Calculated properties

| compound | symmetry | method | net magnetic moment μ [μB per atom] |
|---|---|---|---|
| orthorhombic AuBTe2 | Ibam, orthorhombic | r2SCAN+D4 | 0.00 |